First-principles data

Formula; Space group; Functional; Result
Sr3Fe2ScO9; P-3m1, trigonal; r2SCAN+U; "reflectance (450 nm) 25 %; reflectance (550 nm) 18 %; reflectance (633 nm) 20 %; reflectance (650 nm) 20 %"
Pt3AuSi6; R-3m; r2SCAN; volume 16 Å³ per atom
Cu3SnSeS3; Cm, monoclinic; r2SCAN; "elastic constant (C44) 39.5 GPa; elastic constant (C55) 40.0 GPa; elastic constant (C66) 15.7 GPa; elastic constant (C15) 0.1 GPa; elastic constant (C25) 0.4 GPa; elastic constant (C35) 0.2 GPa"
Fe2Pd9In; P4/mmm; r2SCAN; "electrons per atom (filled shells, Fe 3d) 6.3; band centre from the Fermi level (filled shells, Fe 3d) -4.04 eV; electrons per atom (filled shells, Pd 4d) 9.3; band centre from the Fermi level (filled shells, Pd 4d) -2.82 eV; electrons per atom (filled shells, In 5s) 1.1; band centre from the Fermi level (filled shells, In 5s) -6.00 eV"
TiNbSbO6; P-1; r2SCAN; "quadrupole coupling size (Nb) 38.7 MHz; highest NQR line (Nb) 6.20 MHz; field gradient Vzz (Sb) -35.4 ×10²¹ V/m²; field gradient's asymmetry (Sb) 0.35; quadrupole coupling size (Sb) 465 MHz; highest NQR line (Sb) 136 MHz"
Cs2RbMg3H9; R-3m, rhombohedral; r2SCAN; volume 16 Å³ per atom
stannous bromide (SnBr2); P63/m, hexagonal; r2SCAN+rVV10; "gap slope with pressure -88.5 meV/GPa; calculated gap slope with log volume 1.27 eV; calculated least direct gap slope with log volume 1.27 eV; hydrostatic bulk modulus 14.4 GPa"
MoRh4Pt3; I4/mmm, tetragonal; r2SCAN; "plasma frequency 4.91 eV; rms Fermi velocity 3.90 ×10⁵ m/s; resistivity times mean free path 8.67 ×10⁻¹⁶ Ω m²; lowest plasma frequency 3.94 eV; highest plasma frequency 5.33 eV; resistivity times mean free path along best axis 7.56 ×10⁻¹⁶ Ω m²"
Rh3PdB2; Pm, monoclinic; r2SCAN; "width of hyperbolic range 0.00 eV; mean interband ε2 from 800 to 2500 nm 40"
ScPtGaAl; Cmc21; r2SCAN; energy of formation -1.0 eV per atom
EuCd2As2; P-3m1; r2SCAN+rVV10; "mean Bader basin volume (Eu) 20.7 Å³; mean Bader basin volume (Cd) 21.5 Å³; mean Bader basin volume (As) 29.8 Å³"
Cs4AtBr3; Cmmm; r2SCAN+rVV10; "hole mass (along c) 1.2 m_e; hole mass (along a) 14 m_e"